Simulation summary

Crystal & Case & Functional & Remark & Reactive adsorption energy from the gas (negative if exothermic) [eV] \\
\hline
O2 adsorbed on the clean GaP(110) surface & coverage 0.80 per nm², reacted: split into 2 × O (on Ga and P), 1 O-O bond opened & HSE06-D3//r2SCAN+rVV10 & the same calculation in r2SCAN+rVV10 missed its lab check; other products may be lower & -4.62 \\